Computed values

## Ca8Pt2Bi (space group C2/m)
DFT (r2SCAN) results
theoretical band gap Eg: 0.00 eV

## La4AsP2O (space group Cmcm)
r2SCAN+rVV10 results
oxygen electric field gradient (Vzz): 0.82 ×10²¹ V/m²
O-site field-gradient asymmetry parameter: 0.10
O quadrupolar coupling constant CQ (absolute value): 0.507 MHz
highest zero-field quadrupole resonance frequency of the O nuclei: 0.152 MHz

## intermetallic BaNi3Cu2 (space group P6/mmm)
DFT (r2SCAN) results
average spin moment per Ni atom including induced moments: 0.21 Bohr magnetons

## Co4ZnGa5 (space group P4/mmm)
DFT (r2SCAN) results
modulus of rigidity: 61.7 GPa
Young's modulus E: 162 GPa
Poisson coefficient: 0.32
crystal density: 8.72 g/cm³
bulk modulus: 148 GPa
elastic anisotropy (universal index): 0.91

## intermetallic Ba2Zn4AlSn3 (space group P-4m2)
DFT (r2SCAN) results
crystal density: 6.19 g/cm³

## Ti4Nb2Mo (space group P-1)
DFT (r2SCAN) results
interband imaginary permittivity ε″ at 3 eV: 18
interband imaginary permittivity ε″ at 5 eV: 11

## Ag2C2O5 (space group P1)
DFT (r2SCAN) results
formation energy from the elements: -0.94 eV atom⁻¹

## Sc3VO6 (scandium vanadium oxide) (space group R-3)
r2SCAN+U results
magnetic moment: 0.20 Bohr magnetons per atom